Calculated properties

Measurements on SrFe12O19 (P63/mmc) find a smallest direct gap of 1.7 eV. With PBE0, we obtain for SrFe12O19 (P63/mmc) a theoretical E_g (direct) of 3.86 eV.